First-principles data

Q: What does PET-MAD-S 1.6 (machine-learned potential) give for Ta2NbCN2 (space group P-6m2)?
A: The bulk modulus is 273 GPa.

Task: estimate the PBEsol result for Mg3Lu2Sc (space group P-3m1).
Answer: bulk modulus 49 GPa

Task: estimate the PET-MAD-S 1.6 (machine-learned potential) result for NbRh3 (space group Pm-3m).
Answer: bulk modulus 239 GPa

Q: What does SevenNet-l3i5+D3(BJ) (machine-learned potential) give for zinc silicon nitride (ZnSiN2) (space group R3m)?
A: The bulk modulus is 197 GPa.

Q: What does PBEsol give for LiZnP (space group F-43m)?
A: The bulk modulus is 70 GPa.

Task: estimate the PBEsol result for ScAl2N3 (space group I-4m2) (ε_[110] = -1.5%, uniaxial).
Answer: bulk modulus 181 GPa

Q: What does PBEsol give for SrHgO2 (space group R-3m) (-0.75% isotropic strain within the (0001) plane)?
A: The bulk modulus is 65 GPa.

Q: What does PBE give for B1 lithium bromide?
A: The bulk modulus is 26 GPa.
Measurements on it find a bulk modulus of 23.8 GPa (NaCl structure, 298 K, adiabatic).

Q: What does PBEsol give for CdMgS2 (space group P3m1)?
A: The bulk modulus is 60 GPa.

Q: What does PET-OMAD-S (machine-learned potential) give for RhIrAl2 (space group P4/mmm)?
A: The bulk modulus is 208 GPa.

Task: estimate the PET-MAD-S 1.6 (machine-learned potential) result for copper tantalum sulfide (Cu3TaS4) (space group I-42m).
Answer: bulk modulus 83 GPa

Q: What does PBEsol give for LaScO3 (space group P-6m2)?
A: The bulk modulus is 116 GPa.